Calculated properties

Q: What does RPBE//rev-vdW-DF2 give for splitting of Si(CH3)2(OH)* into co-products Si(CH3)2* and OH* on the (0001) face of ruthenium?
A: The activation barrier relative to the adsorbed reactant is 0.85 eV.

Q: What does rev-vdW-DF2 give for the loss of one H atom from adsorbed CH2 to the Mo(111) surface, leaving CH* and H* (remark: this method missed its lab check)?
A: The activation barrier relative to the adsorbed reactant is 0.27 eV.

Q: What does optB88-vdW//rev-vdW-DF2 give for the loss of one H atom from adsorbed CHCHC(O)CHCC to the Rh(211) surface, leaving CCHC(O)CHCC* and H* (remark: the same calculation in rev-vdW-DF2 missed its lab check)?
A: The activation barrier relative to the adsorbed reactant is 0.66 eV.

Q: What does RPBE//rev-vdW-DF2 give for AlBr* → Al* + Br* on W(110) (remark: an earlier saddle may be higher)?
A: The activation barrier relative to the adsorbed reactant is 0.63 eV and the saddle-point energy with respect to the gaseous reactant is -1.89 eV.

Task: estimate the r2SCAN+rVV10//rev-vdW-DF2 result for H transfer from adsorbed SiHF to the Mo/Si-terminated tetragonal MoSi2(110) surface to give SiF* and H* (remark: the same calculation in rev-vdW-DF2 missed its lab check).
Answer: activation barrier relative to the adsorbed reactant 0.74 eV

Task: estimate the RPBE//rev-vdW-DF2 result for the reaction Rh(CH3CH(CH2)CH3)F3* → Rh(CH3CH(CH2)CH3)F2* + F* on Al/Rh-terminated RhAl(110).
Answer: activation barrier relative to the adsorbed reactant 0.27 eV

Q: What does RPBE//rev-vdW-DF2 give for the surface reaction AlClI2_ads → AlClI_ads + I_ads on Al3Sc(111), Al/Sc termination?
A: The activation barrier relative to the adsorbed reactant is 0.02 eV and the saddle-point energy with respect to the gaseous reactant is -1.15 eV.

Task: estimate the optB88-vdW//rev-vdW-DF2 result for the reaction Mo(CH3C(CH2)(CH3)N)* → Mo* + CH3C(CH2)(CH3)N* on Si-terminated Mo3Si(110) (remark: the same calculation in rev-vdW-DF2 missed its lab check; the saddle has no imaginary mode on a rigid slab; an earlier saddle may be higher).
Answer: activation barrier relative to the adsorbed reactant 0.72 eV

Q: What does r2SCAN+rVV10//rev-vdW-DF2 give for the reaction Si(CH3)2(N(C(CH3)(NCH3))(CH3))* → Si(CH3)(N(C(CH3)(NCH3))(CH3))* + CH3* on Cu(111) (remark: the same calculation in rev-vdW-DF2 missed its lab check)?
A: The activation barrier relative to the adsorbed reactant is 1.36 eV.

Task: estimate the RPBE//rev-vdW-DF2 result for the reaction SiO* → O* + Si* on Ru/Si-terminated CsCl-type RuSi(110) (remark: a pose that displaces a surface atom is lower).
Answer: activation barrier relative to the adsorbed reactant 1.20 eV

Task: estimate the RPBE//rev-vdW-DF2 result for the surface reaction CCHCHCHC_ads → CCHCHCC_ads + H_ads on CoAl(110), Al/Co termination.
Answer: activation barrier relative to the adsorbed reactant 2.08 eV

Q: What does RPBE//rev-vdW-DF2 give for the reaction Ir(Me-amd)(CO)* → Ir(CO)* + Me-amd* on Ir(111) (Me-amd: N,N'-dimethylacetamidinate)?
A: The activation barrier relative to the adsorbed reactant is 0.07 eV.

Q: What does RPBE//rev-vdW-DF2 give for Ru(CO)* dissociation to Ru* + CO* over Al-terminated RuAl(100)?
A: The activation barrier relative to the adsorbed reactant is 2.17 eV.

Task: estimate the rev-vdW-DF2 result for the reaction Mo((CH3)3CN)2(N(CH3)2)2(NH2)* → Mo((CH3)3CN)2(N(CH3)2)2(NH)* + H* on Mo/N-terminated β-Mo2N(001) (remark: this method missed its lab check).
Answer: activation barrier relative to the adsorbed reactant 1.24 eV

Task: estimate the RPBE//rev-vdW-DF2 result for the reaction Al(N(CH3)2)2(CH3)* → Al(N(CH3)2)2* + CH3* on Al-terminated Al3Ta(110).
Answer: activation barrier relative to the adsorbed reactant 1.02 eV and saddle-point energy with respect to the gaseous reactant -0.30 eV

Task: estimate the r2SCAN+rVV10//rev-vdW-DF2 result for SiHOCH(CH3)2(a) → SiOCH(CH3)2(a) + H(a) on the Si-terminated (111) face of TiSi2, Strukturbericht C54 (remark: the same calculation in rev-vdW-DF2 missed its lab check).
Answer: activation barrier relative to the adsorbed reactant 0.67 eV

Task: estimate the optB88-vdW//rev-vdW-DF2 result for the elementary step SiHN(CH3)2* → SiN(CH3)2* + H* on the Si-terminated (011) surface of IrSi (axes b < a < c) (remark: the same calculation in rev-vdW-DF2 missed its lab check; the saddle has no imaginary mode on a rigid slab).
Answer: activation barrier relative to the adsorbed reactant 1.07 eV